Computed values

Crystal	Space group	Case	Method	Remark	net magnetic moment μ [μB/atom]
hexagonal manganese iron arsenide (MnFeAs)	P-62m, no. 189	under biaxial strain of +2% in the (0001) plane	PBEsol	-	1.45
orthorhombic magnesium cobalt fluoride (Mg3CoF8)	Cmmm, no. 65	under biaxial strain of +2% in the (100) plane	PBEsol	-	0.25
RbFe2S3	Cmcm	-	PBEsol	-	0.14
Sr2CrZn4Ge	Cmcm	-	PBE	-	0.47
trigonal chromium niobium carbide (Cr2Nb4C3)	P-3m1, no. 164	in the Ta2Nb4C3 lattice	r2SCAN	-	0.51
rhombohedral scandium ruthenium iron oxide (Sc2RuFeO6)	R3, no. 146	-	r2SCAN	doubtful: the cells may be in different spin or electronic states, so their differences needn't come from the stated change	0.40
trigonal vanadium bromide (VBr2)	P-3m1, no. 164	in the VI2 lattice	PBEsol	-	1.00
trigonal yttrium scandium manganese oxide (YScMn2O6)	P-3m1, no. 164	-	LDA	-	0.75
cubic manganese nickel nitride (Mn3NiN)	Pm-3m, no. 221	-	PBEsol	doubtful	1.44
monoclinic bismuth manganese telluride (BiMnTe3)	C2/m, no. 12	-	HSE06	-	0.00
hexagonal Tb-Cu-In compound TbCuIn	P-62m, no. 189	under biaxial strain of -0.75% in the (0001) plane	PBEsol	-	2.03
tetragonal strontium ruthenium niobium oxide (Sr2RuNbO6)	P4/mmm, no. 123	uniaxial strain ∥ [001]: +1%	PBE	-	0.06
rhombohedral Ni-Cu compound Ni2Cu3	R-3m, no. 166	uniaxial strain ∥ [0001]: +2%	PBEsol	doubtful	0.04
orthorhombic yttrium chromium oxide (YCrO3)	Pnma, no. 62	ferromagnetic (010) planes stacked antiferromagnetically	AM05	-	0.00
monoclinic Pt-Ni compound PtNi6	C2/m, no. 12	FM	r2SCAN	-	0.67
tetragonal Gd-Pt-Pd compound Gd4Pt15Pd	P4/mmm, no. 123	-	PBE+U	-	1.41